{"compound": "tetragonal Ba2SnGeO6", "space_group": "P4/mmm", "system": "biaxially strained by -1.2% in the (001) plane", "method": "rigid-ion Morse (force field)", "ΔE vs. the undeformed cell [meV/atom]": 3.136, "direction-averaged in-plane stress σip (positive for tension) [GPa]": -3.271}
{"compound": "beta-MoSi2", "space_group": "P6222", "system": "biaxially strained by +1.6% in the (10-10) plane", "method": "r²SCAN", "ΔE vs. the undeformed cell [meV/atom]": 10.57, "direction-averaged in-plane stress σip (positive for tension) [GPa]": 7.870}
{"compound": "μ-Ta7Co6", "system": "biaxially strained by -0.5% in the (0001) plane", "method": "SevenNet-l3i5 (machine-learned potential)", "ΔE vs. the undeformed cell [meV/atom]": 0.707, "direction-averaged in-plane stress σip (positive for tension) [GPa]": -1.569}
{"compound": "chalcopyrite AgAlSe2", "space_group": "I-42d", "system": "+1% uniaxial strain along [001], other dimensions held", "method": "WC", "ΔE vs. the undeformed cell [meV/atom]": 0.529, "uniaxial stress (tension positive) [GPa]": 0.719}
{"compound": "orthorhombic SnPtO4", "space_group": "Cmmm", "system": "+1.5% (100) biaxial strain, out-of-plane dimension fixed", "method": "r²SCAN+D3(BJ)", "ΔE vs. the undeformed cell [meV/atom]": 9.803, "direction-averaged in-plane stress σip (positive for tension) [GPa]": 8.810}
{"compound": "H-type La2Si2O7", "system": "ε_[010] = +1.5%, uniaxial", "method": "GGA-PBEsol", "ΔE vs. the undeformed cell [meV/atom]": 1.251, "uniaxial stress (tension positive) [GPa]": 2.043}
{"compound": "NiAs-type BaO", "space_group": "P63/mmc", "system": "biaxially strained by -3% in the (10-10) plane", "method": "PET-MAD-S 1.6 (machine-learned potential)", "ΔE vs. the undeformed cell [meV/atom]": 14.10, "direction-averaged in-plane stress σip (positive for tension) [GPa]": -3.790}
{"compound": "SrRu2O6", "space_group": "P-31m", "system": "+1.5% biaxial strain in the (11-20) plane, other dimensions held", "method": "PET-OMAD-S+D3(BJ) (machine-learned potential)", "ΔE vs. the undeformed cell [meV/atom]": 3.948, "direction-averaged in-plane stress σip (positive for tension) [GPa]": 3.161}